| compound | case | theory | ECN of Gd | mean bond length of gadolinium atoms [angstrom] | ECN of Zr | mean bond length of zirconium atoms [angstrom] | ECN of O | mean bond length of oxygen atoms [angstrom] |
|---|---|---|---|---|---|---|---|---|
| ZrO2:Gd (Pca2₁, 12.5% cation-site substitution, 3.12% of O sites vacant for charge balance) | in-plane lattice fixed to the polar phase's (001) plane at -2% biaxial strain, most stable orientation of this phase, one Zr28Gd4O62 special quasirandom structure | r2SCAN+rVV10 | 6.9 | 2.324 | 6.5 | 2.132 | 3.3 | 2.145 |